- orthorhombic PtTiGe2 (space group Pmn2_1), (100) surface, 3.7 Å film: DFT (PBEsol) electron affinity 4.2 eV